Crystal, Symmetry, System, Method, Remark, Result
HfTiS2Se2, P3m1, "As substituting for S (site 2 of 4), 1 in 12", HSE06+D3(BJ), doubtful: it includes the strain energy of another functional's geometry, energy of substitution 2.9 eV
intermetallic La5Ga2, Ibam, -, DFT-HSE06, doubtful: it includes the strain energy of another functional's geometry, ΔE_f -0.4 eV atom⁻¹
Cu2GeSe3 (100), Cmc21, film 17.5 angstroms in thickness, HSEsol, -, electron affinity 4.2 eV
CaMn2Bi2, P-3m1, "neutral Mn-on-Bi antisite, 30-atom cell", rSCAN, "doubtful: the moment doesn't fit the electron count, so bands are partly filled on this k-mesh", total spin magnetic moment of the cell 4.271 μ_B; largest single-site spin moment (m_max) 4.276 μ_B
intermetallic Nb6VPd, I4/mmm, "Ta replacing vanadium, 1 in every 4 substituted", WC, -, average DOS within approximately ±0.4 eV of the Fermi level 1.022 states/eV per atom
intermetallic Hf2Ni2Zn3 (001), C2/m, film 11.6 angstroms in thickness, HISS+SOC, doubtful: it includes the strain energy of another functional's geometry, surface formation energy 1.7 J m-2
Zn6S3Se2Te, Cm, -, r2SCAN0+SOC, -, calculated largest energy gap near the Fermi level 2.845 eV; calculated energy gap between occupied and unoccupied states 2.845 eV
Hf3TaSe4Te4, Cm, -, DFT (LDA), -, average DOS within approximately ±0.4 eV of the Fermi level 0.365 states/eV per atom